First-principles data

Bi2AuSr2 (space group C2/m); r²SCAN+rVV10; ε2 at 3 eV excluding the intraband (Drude) term 14; ε2 at 5 eV excluding the intraband (Drude) term 6.5
Sc2CoPd (space group P4/mmm); r²SCAN; ε2 at 3 eV excluding the intraband (Drude) term 12; ε2 at 5 eV excluding the intraband (Drude) term 10
ZnAg8Mg2 (space group Imm2); r²SCAN; ε2 at 3 eV excluding the intraband (Drude) term 4.1; ε2 at 5 eV excluding the intraband (Drude) term 3.2
Bi2InZr (space group P4/mmm); r²SCAN+rVV10; ε2 at 0.5 eV excluding the intraband (Drude) term 40; ε2 at 0.75 eV excluding the intraband (Drude) term 57; ε2 at 1 eV excluding the intraband (Drude) term 42; ε2 at 1.25 eV excluding the intraband (Drude) term 36; ε2 at 1.5 eV excluding the intraband (Drude) term 26; ε2 at 2 eV excluding the intraband (Drude) term 20
Au12Ba (space group I4/mmm); r²SCAN; ε2 at 3 eV excluding the intraband (Drude) term 8.5; ε2 at 5 eV excluding the intraband (Drude) term 5.3
AgSeS (space group P2/m); r²SCAN; ε2 at 0.5 eV excluding the intraband (Drude) term 14; ε2 at 0.75 eV excluding the intraband (Drude) term 13; ε2 at 1 eV excluding the intraband (Drude) term 6.2; ε2 at 1.25 eV excluding the intraband (Drude) term 3.0; ε2 at 1.5 eV excluding the intraband (Drude) term 1.9; ε2 at 2 eV excluding the intraband (Drude) term 1.4
Cu2SrGeSi (space group I4mm); r²SCAN; ε2 at 3 eV excluding the intraband (Drude) term 13; ε2 at 5 eV excluding the intraband (Drude) term 8.0
Ga3Au4Sb3 (space group P3m1); r²SCAN; ε2 at 3 eV excluding the intraband (Drude) term 9.8; ε2 at 5 eV excluding the intraband (Drude) term 5.1
ordered Zr1.5Ti0.5Pd (space group P4mm); r²SCAN; ε2 at 0.5 eV excluding the intraband (Drude) term 32; ε2 at 0.75 eV excluding the intraband (Drude) term 45; ε2 at 1 eV excluding the intraband (Drude) term 44; ε2 at 1.25 eV excluding the intraband (Drude) term 34; ε2 at 1.5 eV excluding the intraband (Drude) term 37; ε2 at 2 eV excluding the intraband (Drude) term 29
La6SiSb2S3 (space group C2/m); r²SCAN+rVV10; ε2 at 3 eV excluding the intraband (Drude) term 7.9; ε2 at 5 eV excluding the intraband (Drude) term 7.0
Sn3Rh2Zr3 (space group P-62m); r²SCAN; ε2 at 3 eV excluding the intraband (Drude) term 19; ε2 at 5 eV excluding the intraband (Drude) term 9.5
TiTaC (space group C2/m); r²SCAN; ε2 at 3 eV excluding the intraband (Drude) term 15; ε2 at 5 eV excluding the intraband (Drude) term 12
SnAl2Y (space group P4/mmm); r²SCAN; ε2 at 3 eV excluding the intraband (Drude) term 14; ε2 at 5 eV excluding the intraband (Drude) term 7.7
Zn3Rh (space group I4/mmm); r²SCAN; ε2 at 0.5 eV excluding the intraband (Drude) term 58; ε2 at 0.75 eV excluding the intraband (Drude) term 32; ε2 at 1 eV excluding the intraband (Drude) term 34; ε2 at 1.25 eV excluding the intraband (Drude) term 21; ε2 at 1.5 eV excluding the intraband (Drude) term 17; ε2 at 2 eV excluding the intraband (Drude) term 14
La6CoIr2Pt (space group R3); r²SCAN; ε2 at 3 eV excluding the intraband (Drude) term 13; ε2 at 5 eV excluding the intraband (Drude) term 7.4
SnZr2Mg (space group I4/mmm); r²SCAN; ε2 at 0.5 eV excluding the intraband (Drude) term 34; ε2 at 0.75 eV excluding the intraband (Drude) term 29; ε2 at 1 eV excluding the intraband (Drude) term 23; ε2 at 1.25 eV excluding the intraband (Drude) term 24; ε2 at 1.5 eV excluding the intraband (Drude) term 21; ε2 at 2 eV excluding the intraband (Drude) term 18
MgGaAl3 (space group P21/m); r²SCAN; ε2 at 0.5 eV excluding the intraband (Drude) term 168; ε2 at 0.75 eV excluding the intraband (Drude) term 120; ε2 at 1 eV excluding the intraband (Drude) term 88; ε2 at 1.25 eV excluding the intraband (Drude) term 62; ε2 at 1.5 eV excluding the intraband (Drude) term 52; ε2 at 2 eV excluding the intraband (Drude) term 35
Ni2SrB2 (space group Cmcm); r²SCAN; ε2 at 3 eV excluding the intraband (Drude) term 9.3; ε2 at 5 eV excluding the intraband (Drude) term 5.2
ScHfNiCu (space group F-43m); r²SCAN; ε2 at 0.5 eV excluding the intraband (Drude) term 104; ε2 at 0.75 eV excluding the intraband (Drude) term 42; ε2 at 1 eV excluding the intraband (Drude) term 20; ε2 at 1.25 eV excluding the intraband (Drude) term 9.6; ε2 at 1.5 eV excluding the intraband (Drude) term 7.5; ε2 at 2 eV excluding the intraband (Drude) term 8.4
NbRu3Al2 (space group P4/mmm); r²SCAN; ε2 at 3 eV excluding the intraband (Drude) term 23; ε2 at 5 eV excluding the intraband (Drude) term 14
AlGa2Rh3 (space group P4/mmm); r²SCAN; ε2 at 3 eV excluding the intraband (Drude) term 12; ε2 at 5 eV excluding the intraband (Drude) term 5.0
RhRuSc6 (space group I4/mmm); r²SCAN; ε2 at 3 eV excluding the intraband (Drude) term 12; ε2 at 5 eV excluding the intraband (Drude) term 7.9
PdNb2Te6 (space group C2/m); r²SCAN+rVV10; ε2 at 3 eV excluding the intraband (Drude) term 13; ε2 at 5 eV excluding the intraband (Drude) term 8.1
ZnPdZr (space group P6_3/mmc); r²SCAN; ε2 at 0.5 eV excluding the intraband (Drude) term 38; ε2 at 0.75 eV excluding the intraband (Drude) term 32; ε2 at 1 eV excluding the intraband (Drude) term 31; ε2 at 1.25 eV excluding the intraband (Drude) term 32; ε2 at 1.5 eV excluding the intraband (Drude) term 35; ε2 at 2 eV excluding the intraband (Drude) term 24